Simulation summary

Q: What does r²SCAN+rVV10 shifted to the HSE06 gap give for NaSm2US6 (R3) (remark: 4f levels left out)?
A: The optical absorption edge at 1 μm⁻¹ (direct transitions only) is 3.28 eV, the theoretical absorption edge offset above Eg is 0.42 eV, the optical absorption edge at 10 μm⁻¹ (direct transitions only) is 3.65 eV, the absorption coefficient at 589 nm from direct transitions is 0.00 per μm and the η_max of an ideal 0.5 μm thick solar cell (direct transitions only) is 2.4 %.

Q: What does r²SCAN+rVV10 shifted to the HSE06 gap give for thallium calcium cadmium chloride (Tl2CaCdCl6) (P4mm)?
A: The optical absorption edge at 1 μm⁻¹ (direct transitions only) is 5.66 eV, the theoretical absorption edge offset above Eg is 0.39 eV, the optical absorption edge at 10 μm⁻¹ (direct transitions only) is 5.90 eV, the absorption coefficient at 589 nm from direct transitions is 0.00 per μm and the η_max of an ideal 0.5 μm thick solar cell (direct transitions only) is 0.0 %.

Task: estimate the r²SCAN shifted to the HSE06 gap result for CeGe2O6 (C2/c).
Answer: optical absorption edge at 1 μm⁻¹ (direct transitions only) 4.00 eV, theoretical absorption edge offset above Eg 0.04 eV, optical absorption edge at 10 μm⁻¹ (direct transitions only) 4.28 eV, absorption coefficient at 589 nm from direct transitions 0.00 per μm and η_max of an ideal 0.5 μm thick solar cell (direct transitions only) 0.0 %

Task: estimate the r²SCAN+U shifted to the HSE06 gap result for Ba4CaMn2MoO12 (R3m).
Answer: optical absorption edge at 1 μm⁻¹ (direct transitions only) 3.45 eV, theoretical absorption edge offset above Eg 0.11 eV, optical absorption edge at 10 μm⁻¹ (direct transitions only) 3.91 eV, absorption coefficient at 589 nm from direct transitions 0.00 per μm and η_max of an ideal 0.5 μm thick solar cell (direct transitions only) 1.4 %